According to PBEsol, an ultrathin sheet of W2SSe3 (remark: doubtful) has an E_vac − E_CBM of 3.72 eV. At the PBE level, a sheet of GaSe (-0.5% uniaxial strain along a shortest lattice vector) shows an E_vac − E_CBM of 3.97 eV. At the HSE06 level, a sheet of SnGeBi4S8 shows an E_vac − E_CBM of 5.06 eV. According to PBEsol, an ultrathin sheet of MoSnHfS6 has an E_vac − E_CBM of 5.52 eV. At the PBEsol level, a sheet of PbSe (+4.8% biaxial strain in its plane) shows an E_vac − E_CBM of 3.54 eV. According to PBE, an ultrathin sheet of WCu2S2Se2 (-0.8% biaxial strain in its plane) (remark: doubtful) has an E_vac − E_CBM of 4.10 eV. At the PW91 level, an ultrathin sheet of GST124 (remark: doubtful) shows an E_vac − E_CBM of 4.33 eV. According to PBEsol, an ultrathin sheet of Sn3PbO4 (remark: doubtful) has an E_vac − E_CBM of 2.07 eV. According to HSEsol, an ultrathin sheet of zirconium diselenide has an E_vac − E_CBM of 5.05 eV. At the PBEsol level, an ultrathin sheet of Hf2S2SeTe (+2.4% biaxial strain in its plane) shows an E_vac − E_CBM of 4.83 eV. According to LDA, an ultrathin sheet of molybdenum disulfide has an E_vac − E_CBM of 4.31 eV. According to r2SCAN, a sheet of H2CdO2 (+2% biaxial strain in its plane) has an E_vac − E_CBM of 1.88 eV. According to PBEsol, an ultrathin sheet of Bi2SrSe4 has an E_vac − E_CBM of 5.01 eV. According to PBEsol, an ultrathin sheet of molybdenum dioxide has an E_vac − E_CBM of 5.69 eV. At the PBEsol level, an ultrathin sheet of GeBi2Te4 (+0.5% uniaxial strain in its plane, at right angles to a shortest lattice vector) (remark: doubtful) shows an E_vac − E_CBM of 4.44 eV. At the r2SCAN level, an ultrathin sheet of TiZrPtS6 shows an E_vac − E_CBM of 5.26 eV. According to r2SCAN, an ultrathin sheet of Bi2SeTe2 (remark: doubtful) has an E_vac − E_CBM of 4.80 eV. At the PBE level, an ultrathin sheet of copper indium sulfide shows an E_vac − E_CBM of 4.56 eV. At the revTPSS level, an ultrathin sheet of GaSbS3 shows an E_vac − E_CBM of 4.63 eV. According to PBEsol, an ultrathin sheet of ZnSn2O3 (+2% biaxial strain in its plane) has an E_vac − E_CBM of 2.94 eV. According to HSE06, an ultrathin sheet of TiSSe (on the lattice of SnSSe) (remark: doubtful) has an E_vac − E_CBM of 5.26 eV. According to HSE06@PBE, an ultrathin sheet of Hf3Se5Te (+1.6% uniaxial strain along a shortest lattice vector, other dimensions held) has an E_vac − E_CBM of 4.50 eV. According to HSE06, an ultrathin sheet of Sc2SeTe2 (+3% uniaxial strain in its plane, at right angles to a shortest lattice vector) has an E_vac − E_CBM of 4.32 eV. At the PBE level, an ultrathin sheet of SnGeTe2 (remark: doubtful) shows an E_vac − E_CBM of 3.37 eV. At the HSE06 level, an ultrathin sheet of Sn2Ge2P2IBr (-1.5% biaxial strain in its plane) (remark: doubtful) shows an E_vac − E_CBM of 4.06 eV. According to PBEsol, an ultrathin sheet of Ge2SbAlS5 (-0.8% biaxial strain in its plane) (remark: doubtful) has an E_vac − E_CBM of 4.22 eV. At the LDA level, an ultrathin sheet of zirconium disulfide shows an E_vac − E_CBM of 5.59 eV. According to vdW-DF-cx, an ultrathin sheet of yttrium(III) telluride has an E_vac − E_CBM of 4.71 eV. According to LDA, an ultrathin sheet of SnTiZrS6 (on the lattice of ZrTiSnSe6) (remark: doubtful) has an E_vac − E_CBM of 5.84 eV. At the PBE0@PBE level, an ultrathin sheet of BiSb5S9 shows an E_vac − E_CBM of 4.77 eV. At the HSE03 level, a sheet of Pt4S5Te2Se (on the lattice of Sn4S5Te2Se) (remark: doubtful) shows an E_vac − E_CBM of 4.26 eV. According to HSE06, an ultrathin sheet of SnScSbTe4 (remark: doubtful) has an E_vac − E_CBM of 3.71 eV.